Calculated properties

Task: estimate the r2SCAN+rVV10 result for the reaction [C4H9S]* + GaMe3 → Me* + [C4H9S]GaMe2 (GaMe3 = trimethylgallium) at a full inhibitor layer of butanethiol (bound by BuSH → C4H9S* + ½ H2; 5.9 per nm²) on bare Mo(110) (1.54 nm² cell) (remark: not checked against measurements; other bonds change too).
Answer: adsorbed-product state energy with respect to the isolated reactants 1.73 eV and ΔE, separated reactants → separated products 2.86 eV

Task: estimate the r2SCAN on HSE06 geometries result for a defect pair of a nitrogen self-interstitial and aluminum on the gallium site in wurtzite gallium nitride (charge 0, spin 1/2, about C1 symmetry, nucleus: N with 1 N at 1.36 Å, 2 Ga at 1.89 to 1.95 Å and 1 Al at 2.15 Å, part of the defect, 1.36 Å from the atom with the most spin).
Answer: ¹⁴N nuclear quadrupole coupling constant -4.34 MHz and net unpaired spin inside the atomic Voronoi polyhedron 0.255 electrons

Q: What does LC-ωPBE-D3(BJ)/SMD//B3LYP-D4 give for the oxidation of the Si-Si linkage in Si(SiH<sub>3</sub>)<sub>2</sub>(OH)-SiH<sub>3</sub> (a molecular model of silicon) in aqueous media with H<sub>2</sub>O<sub>2</sub> as the oxidant (6 additional explicit water molecules, 1 M etchant, stepwise oxidation, alternative to the lowest pathway found) (remark: this method missed its lab check)?
A: The free energy of activation ΔG<sub>act</sub> (25 °C, max. rise from reactants or any prior minimum) is 114.8 kJ mol⁻¹.

Task: estimate the ωB97M(2)//PBE0-D3(BJ) result for the gas-phase reaction Ag(iPr-amd) + H2O → Ag(OH) + HiPr-amd (iPr-amd: N,N'-diisopropylacetamidinato) (remark: not checked against measurements).
Answer: enthalpy of reaction at 298 K 60.2 kJ mol⁻¹